DFT results

Q: What does r²SCAN with semicore states give for a Ga atom (bonded to 4 O at 1.81 to 1.84 Å) in Ga-Zn-O in the amorphous phase (Ga:Zn at. ratio 5:1) (defect-free, melt-quenched sample 1) (remark: such values missed their lab check; a learned potential made the glass)?
A: The C_Q(⁷¹Ga) is -8.8 MHz.

Q: What does RPBE give for Cu diffusion along the Σ3 (112)[1-10] symmetric tilt grain boundary in fcc Al (remark: the same calculation in r2SCAN missed its lab check)?
A: The vacancy-mediated migration barrier of substitutional Cu on Al sites along [11-1], as an Cu–vacancy pair is 0.90 eV, the copper interstitial or interstitialcy migration barrier in the [1-10] direction is 0.57 eV and the copper interstitial or interstitialcy migration barrier in the [11-1] direction is 1.12 eV.

Q: What does CCSD(T)//ωB97X-D3(BJ) give for the gas-phase DEA pathway from MoF<sub>4</sub>(OH) to the fragment anion OH⁻ and its neutral counterpart MoF<sub>4</sub> (remark: not checked against measurements; some of this molecule's thresholds have a large triples correction)?
A: The thermochemical threshold E<sub>th</sub>(0 K) is 1.63 eV.

Q: What does optB88-vdW//rev-vdW-DF2 give for decomposition of adsorbed AlH(CH<sub>3</sub>)<sub>2</sub>F to adsorbed AlH(CH<sub>3</sub>)F and adsorbed CH<sub>3</sub> on Al/Ir-terminated IrAl(110) (remark: the same calculation in rev-vdW-DF2 missed its lab check; a bond is so stretched that an adsorbate may be little more than its pieces)?
A: The E<sub>a</sub> from the adsorbed reactant is 0.27 eV.

Task: estimate the optB88-vdW//r²SCAN+rVV10 result for the reaction Hf(NMe2)4 → C8H23HfN4* + H* (by C-H scission, on the surface's metal atoms; Hf(NMe2)4 = tetrakis(dimethylamido)hafnium) at a full inhibitor layer of butylphosphonic acid (bound by BuPO3H2 → PC4H10O3* + ½ H2; 5.6 per nm²) on clean (100) surface of TiN (1.78 nm² supercell) (remark: not checked against measurements; a surface atom is drawn up, over an unknown barrier; from a constrained structure, not a true saddle; its electronic state is in doubt).
Answer: ΔE‡ relative to the separated reactants 8.93 eV, barrier height measured from the adsorbed state 9.66 eV and shift of the transition-state energy by the inhibitor, inhibited less uninhibited surface, each at its best site 10.70 eV

Task: estimate the scalar-relativistic MP2 result for the isolated neutral Cr–Mo diatomic system (lowest state found, impact parameter b = 0, vs. E<sub>cm</sub>) (remark: not checked against measurements).
Answer: distance of closest approach at 100 eV 0.983 angstrom, distance of closest approach at 300 eV 0.793 angstrom and distance of closest approach at 3000 eV 0.4077 angstrom

Q: What does TASK give for an interface-adjacent H interstitial in the Al<sub>2</sub>O<sub>3</sub>/GaN(0001) heterostructure (z = 4.6 Å into the a-Al<sub>2</sub>O<sub>3</sub> from interface 2, GaN N face (000-1) against amorphous Al<sub>2</sub>O<sub>3</sub>, coordination 1 O (q = +1) and 1 Al (q = -1)) (remark: one site in one model; its depth differs with its charge; the same calculation in HSE06 missed its lab check)?
A: The E<sub>t</sub> − E<sub>v</sub> (+1/-1), GaN is 2.20 eV.

Q: What does r²SCAN+rVV10 give for BH<sub>3</sub> adsorbed at the bare (0001) face of α-Al<sub>2</sub>O<sub>3</sub> (intact molecule, surface coverage 0.73 nm^-2)?
A: The net QTAIM charge of the adsorbate is -0.03 e and the adsorption-induced vacuum level shift is 0.20 eV.

Task: estimate the r²SCAN-D4//ωB97X-D3(BJ) result for the dissociative attachment process e + HC<sub>3</sub>N → H + NCCC⁻ in the gas phase (parent molecule: cyanoacetylene) (remark: not checked against measurements).
Answer: thermochemical threshold E<sub>th</sub>(0 K) 1.37 eV

Q: What does r2SCAN give for Fe<sub>Si</sub> in alpha-quartz SiO<sub>2</sub> (spin magnetic moments of 3 and 4 μB in charge states +1 and 0, respectively) (remark: such values missed their lab check)?
A: The effective phonon energy at charge +1, +1/0 configuration coordinate is 33 meV, the E(q = 0, R<sub>eq</sub> of q = +1) − E(q = 0, R<sub>eq</sub> of q = 0) is 1.06 eV, the HR factor, q = 0, starting at the q = +1 geometry is 22, the effective phonon energy at charge 0, +1/0 configuration coordinate is 37 meV and the photoluminescence linewidth at 0 K for recombination of a conduction-band electron with the defect in charge state +1 is 0.63 eV.

Task: estimate the HSE06 result for the Pt<sub>Si</sub>–O<sub>i</sub> center in diamond cubic Si (space group Fd-3m, cubic) (charge +1, spin 1/2, about Cs symmetry, nucleus: Si with 4 Si at 2.35 to 2.36 Å, 5.84 Å from the atom with the most spin, mean of 2 alike) (remark: probably depends on the cell's size; the isotropic part lacks core polarization).
Answer: isotropic hyperfine constant a(²⁹Si) -9.19 MHz and ²⁹Si dipolar hyperfine coupling T (A∥ = a<sub>iso</sub> + 2T) -3.35 MHz

Task: estimate the r²SCAN-D4//ωB97X-D3(BJ) result for the gas-phase dissociation Mg(NMe2)(OH) → Mg(OH) + NMe2 (remark: not checked against measurements).
Answer: 0 K bond dissociation energy 2.54 eV